Computed values

body-centered cubic gold
functional: SCAN
electronic density of states near the Fermi level (within about 0.4 eV): 0.269 states/eV per atom

TiW$_{2}$N$_{3}$ (P6$_{3}$mc, hexagonal)
functional: HSE12+SOC
electronic density of states near the Fermi level (within about 0.4 eV): 0.372 states/eV per atom